Simulation summary

| Formula | System | Functional | Remark | Result |
|---|---|---|---|---|
| hydroxylated alpha-Al$_2$O$_3$ (0001) carrying 15.3 × 10¹⁴ bridging OH/cm² | band of the symmetric Mo-F stretch of F bonded to Mo (one mode per cell) at the reacting site after the step O-H* + O-MoF5* → (O)2MoF4* + HF (earlier: MoF6 binds at O-H and loses F as HF), 1.4 nm² cell | r2SCAN+rVV10 | the product may have lower forms | mean length of the stretching bonds 1.885 Å; Cartesian force constant between the bond's two atoms (along the bond) 18.3 eV/Å² |
| pristine Co(0001) | band of the symmetric Co-Cl stretch of Cl bonded to three Co (mixed with the motion of the slab's own bonds; Mo-Cl stretch of Cl bonded to two Co and Mo; one mode per cell) at the reacting site after the step MoCl5 → MoCl4* + Cl*, 0.8 nm² cell | rev-vdW-DF2 | the product may have lower forms | mean length of the stretching bonds 2.305 Å |
| clean p(2×2)-reconstructed Ge(100) surface with asymmetric dimers | band of the antisymmetric C-H stretch of CH3 bonded to N (2 modes per cell) at the reacting site after the step SiMe3(NMe2) → SiMe3* + NMe2*, 1.3 nm² cell | rev-vdW-DF2 | the product may have lower forms | mean length of the stretching bonds 1.104 Å |
| pristine Mo(110) | band of the W-F stretch of F bonded to W (one mode per cell) at the reacting site before the step WF4* → WF3* + F* (earlier: WF6 dissociates at its bond to F, then the fragment gives F to the face), 1.1 nm² cell | DFT-PBEsol | - | mean length of the stretching bonds 1.859 Å |
| α-cristobalite SiO2(101) with 4.9 single silanols per nm² | band of the Si-O stretch of OH bonded to Si (mixed with the motion of the slab's own bonds; the lower in wavenumber of 2 such; one mode per cell) at the reacting site after the step O-SiMe3* + AlMe2(OiPr) → O-AlMe(OiPr)* + SiMe4 (earlier: SiMe3(NMe2) binds at O-H and loses NMe2 as HNMe2), 1.6 nm² cell | r2SCAN+rVV10 | the product may have lower forms | mean length of the stretching bonds 1.627 Å; Cartesian force constant between the bond's two atoms (along the bond) 26.6 eV/Å²; share of the named motion in the band 77 % |
| hydroxylated monoclinic HfO$_2$(-111) with terminal and bridging OH densities of 2.3 and 2.3 nm⁻² respectively | band of the Hf-O stretch of O bonded to two Hf (mixed with the antisymmetric Hf-O stretch of O bonded to four Hf; one mode per cell) at the reacting site after the step O-H* + Hf(OMe)4 → O-Hf(OMe)3* + MeOH, 1.3 nm² cell | r2SCAN+rVV10 | the product may have lower forms | mean length of the stretching bonds 2.052 Å; Cartesian force constant between the bond's two atoms (along the bond) 8.8 eV/Å²; share of the named motion in the band 58 % |
| pristine Rh(111) | band of the symmetric Rh-N stretch of NH bonded to N and two Rh (mixed with the skeletal bend at NH bonded to N and two Rh; skeletal bend at Rh bonded to N and 9 Rh; one mode per cell) at the reacting site after the step N2H4 → NHNH2* + H* (N2H4 dissociates at a bond to H), 1.0 nm² cell | DFT-PBEsol | the product may have lower forms | mean length of the stretching bonds 2.051 Å |
| bare Ir(111) | band of the symmetric Ir-Al stretch of Al bonded to two C and three Ir (one mode per cell) at the reacting site before the step Cl* + AlMe2* → AlMe2Cl (earlier: AlMe2Cl monomer dissociates at its bond to Cl), 1.0 nm² cell | r2SCAN+rVV10 | - | mean length of the stretching bonds 2.473 Å; Cartesian force constant between the bond's two atoms (along the bond) 5.5 eV/Å²; share of the named motion in the band 51 % |
| amorphous InGaZnO4 with 6.9 OH per nm² | band of the symmetric Ga-C stretch of CH3 bonded to Ga (one mode per cell) at the reacting site before the step O-GaMe2* + H2O → O-GaMe(OH)* + CH4 (earlier: GaMe3 binds at O-H and loses Me as CH4), 1.2 nm² cell | r2SCAN+rVV10 | one small patch, and a learned potential made the glass | mean length of the stretching bonds 1.956 Å; Cartesian force constant between the bond's two atoms (along the bond) 12.2 eV/Å² |
| pristine Ru(0001) | band of the symmetric Ru-O stretch of O bonded to C and two Ru (mixed with the skeletal bend at Ru bonded to O and 9 Ru; one mode per cell) at the reacting site after the step OMe* → H2C=O* + H* (earlier: OMe is adsorbed alone), 1.0 nm² cell | r2SCAN+rVV10 | the product may have lower forms | mean length of the stretching bonds 2.131 Å; Cartesian force constant between the bond's two atoms (along the bond) 4.4 eV/Å²; share of the named motion in the band 46 % |
| (0001) surface of β-Si$_3$N$_4$ bearing 6.0 NH$_2$ and 6.0 NH per square nanometer | band of the symmetric N-H stretch of weakly hydrogen-bonded NH2 bonded to Si (4 modes per cell) at the reacting site before the step N-H* + HfCl4 → N-HfCl3* + HCl, 1.5 nm² cell | rev-vdW-DF2 | - | mean length of the stretching bonds 1.021 Å |
| bare Si(100), with buckled dimers (p(2×2)) | band of the Si-Cl stretch of Cl bonded to Si (one mode per cell) at the reacting site after the step HfCl4 → HfCl3* + Cl*, 1.2 nm² cell | rev-vdW-DF2 | the product may have lower forms | mean length of the stretching bonds 2.095 Å |
| pristine W(110) | band of the symmetric W-O stretch of O bonded to Mo and two W (mixed with the Mo-O stretch of O bonded to Mo and two W; one mode per cell) at the reacting site before the step MoO2Cl* → MoO2* + Cl* (earlier: MoO2Cl2 dissociates at its bond to Cl), 1.1 nm² cell | DFT-PBEsol | other bonds also changed, which the equation doesn't show | mean length of the stretching bonds 2.068 Å |
| pristine Cu(111) | band of the Mo-O stretch of O bonded to Mo (one mode per cell) at the reacting site after the step MoOCl4 → MoOCl3* + Cl*, 0.9 nm² cell | DFT-PBEsol | the product may have lower forms | mean length of the stretching bonds 1.670 Å |